Simulation summary

Compound, Symmetry, Case, Theory, Harmonic wavenumber ν̃ [cm^-1], Harmonic vibrational frequency of the deuterated defect (H → D) [cm^-1]
molybdenite (MoS2), No. 194, "complex of interstitial H and a Cl-on-S substitution, 2H polytype, at the measured lattice, charge 0, Cs symmetry, local vibrational mode: the highest of 5, mainly a stretch of Mo-H", DFT-r2SCAN, 2134, 1516